{"compound": "MnFe5CoGe", "space_group": "Pm", "method": "DFT (PBEsol)", "formation energy [eV per atom]": -0.04}
{"compound": "CsRb4Br5", "space_group": "Immm", "method": "PET-MAD-S 1.6 (machine-learned potential)", "formation energy [eV per atom]": -2.10}
{"compound": "LaCo2Ga5", "space_group": "Immm", "method": "r2SCAN+rVV10", "formation energy [eV per atom]": -0.43}
{"compound": "In2Al", "space_group": "C2/c", "method": "PBEsol+D3(BJ)", "remark": "doubtful: it includes the strain energy of another functional's geometry", "formation energy [eV per atom]": 0.10}